Calculated properties

| Formula | Space group | Case | Functional | Remark | Electron effective mass [m_e] |
|---|---|---|---|---|---|
| beta-As2Te3 | R-3m | sheet, 1 layer | DFT-LDA | - | 0.06 |
| Al$_4$In$_4$PNAs$_6$ | I$\bar{4}$2m, No. 121 | - | DFT (r2SCAN) | - | 0.09 |
| NaAgTeI6 | R3 | - | PBEsol+D3 | doubtful | 1.12 |
| strontium tellurate | P2/c, No. 13 | - | HISS+SOC | - | 0.55 |
| Li2Ga2SeTe3 | C2 | - | AM05 | - | 0.24 |
| LuAP | Pm$\bar{3}$m, No. 221 | - | HISS | - | 0.44 |
| In$_2$Rb$_2$As$_2$O | C2/m, No. 12 | - | r2SCAN+D3(BJ) | - | 0.17 |
| Mg3BeGe4P8 | C2 | - | DFT (r2SCAN) | - | 0.30 |
| Cd$_2$GeSe$_4$ | I$\bar{4}$2m, No. 121 | - | DFT (PBEsol) | - | 0.15 |
| Cd$_2$Cu$_2$Ba$_2$S$_5$ | C2/m, No. 12 | - | LDA+U | - | 0.21 |
| Bi$_2$CuK$_4$Cs | R$\bar{3}$m, No. 166 | - | DFT (r2SCAN) | - | 0.17 |
| Bi$_2$Se$_2$Te | R3m, No. 160 | ultrathin sheet, 1 monolayer | r2SCAN+D4 | - | 0.12 |
| ZrPt2S2Se4 | Cm | - | r2SCAN+rVV10 | - | 0.43 |
| In2S2Se | R-3m | sheet, 1 layer | rVV10 | - | 0.23 |
| KCN$_6$O$_2$ | P$\bar{1}$, No. 2 | - | DFT (r2SCAN) | doubtful | 2.65 |
| Zn$_2$Pd$_3$O$_8$ | C2/m, No. 12 | - | DFT (PBEsol) | doubtful | 0.88 |
| RbKCs$_2$TeSe$_5$ | Cm, No. 8 | - | DFT-LDA | - | 0.55 |
| La$_2$Sr$_2$O$_5$ | Cmce, No. 64 | - | DFT (PBEsol) | - | 1.30 |
| NbSe$_2$Br$_2$ | C2/m, No. 12 | ultrathin sheet, 1 monolayer | HSE06+D3 | - | 0.89 |
| Ga$_2$In$_2$Te$_3$S$_3$ | Cm, No. 8 | - | r2SCAN+D3(BJ) | - | 0.18 |
| CdMgSeTe | Cc, No. 9 | - | hybrid DFT (HSE06) | - | 0.16 |
| Cs3RbCa2H8 | Amm2 | - | DFT (r2SCAN) | - | 0.74 |
| Zn2InPN4 | Pmn21 | - | DFT (PBEsol) | - | 0.25 |
| K2Au2ZrTe4 | C222 | - | DFT (PBEsol) | - | 0.29 |
| ZnMgNa$_4$Cl$_4$Br$_4$ | Immm, No. 71 | - | WC | - | 0.46 |
| ZnSn$_3$O$_4$ | Amm2, No. 38 | ultrathin sheet, number of layers: 2 | r2SCAN+D3(BJ) | - | 0.72 |
| NiCs$_2$Br$_5$ | I4mm, No. 107 | - | vdW-DF-C09 | - | 1.45 |
| Cd$_7$ZnS$_8$ | Cm, No. 8 | - | DFT (PBEsol) | - | 0.12 |
| Ca$_2$SiGeO$_6$ | Fm$\bar{3}$m, No. 225 | - | DFT (r2SCAN) | - | 0.32 |
| RbBaHgBi | F-43m | - | DFT (PBEsol) | - | 0.16 |
| Pb2CdO2I2 | C2/m | - | rVV10 | - | 0.44 |
| Ga2TeS | C2/m | sheet, 1 layer | HISS | - | 0.21 |